Computed values

crystal, symmetry, theory, result
C4H4Li2O6, No. 14, r2SCAN+rVV10, elastic constant (C44) 26.3 GPa; elastic constant (C55) 28.8 GPa; elastic constant (C66) 18.5 GPa; elastic constant (C15) 17.0 GPa; elastic constant (C25) -0.7 GPa; elastic constant (C35) 8.9 GPa
SrB2TeO6, No. 148, r2SCAN, elastic constant (C11) 202 GPa; elastic constant (C12) 84.3 GPa; elastic constant (C13) 78.2 GPa; elastic constant (C33) 114 GPa; elastic constant (C44) 39.0 GPa; elastic constant (C14) 19.5 GPa
MnPt2Te6, No. 12, r2SCAN+rVV10, elastic constant (C46) 6.1 GPa
NaFe4Sb12, Im-3, r2SCAN, elastic constant (C11) 164 GPa; elastic constant (C12) 24.1 GPa; elastic constant (C44) 41.0 GPa